Computed values

HSE06 with spin–orbit coupling run on Ba2BiO4 in P1 finished: undoped Seebeck coefficient (best conducting, 300 K) = -310 μV/K, undoped Seebeck coefficient (best conducting, 600 K) = -182 μV/K, undoped Seebeck coefficient (best conducting, 900 K) = -142 μV/K, undoped Seebeck coefficient (second, 300 K) = -287 μV/K, undoped Seebeck coefficient (second, 600 K) = -165 μV/K, undoped Seebeck coefficient (second, 900 K) = -132 μV/K
r2SCAN with spin–orbit coupling run on PtSi3P2 in P1 (remark: The undoped crystal's own electrons and holes change the coefficient by 10 μV/K or more up to 10¹⁹ per cm³ at 900 K, and the second set's often at heavier doping and lower temperature too. Those values hang on the gap, and on giving electrons and holes the same relaxation time. r2SCAN usually makes a gap too narrow. HSE06 gives these bands a gap of 1.00 eV) finished: undoped Seebeck coefficient (600 K) = -156 μV/K, undoped Seebeck coefficient (900 K) = -139 μV/K